TS2, oxidation of Al-Sb by H₂O₂ in water, cluster Al(OH)₂(H₂O)-SbH₂ (model of AlSb), 3 further explicit waters, etchant at 1 mol/L, multistep oxidation; at this point: H transfer; ωB97M-V/SMD//B3LYP-D4; Al-Sb Wiberg bond order (bond to the leaving group): 0.88; intrinsic atomic orbital charge on the central Al: 1.22 e; intrinsic atomic orbital charge on the leaving Sb: -0.08 e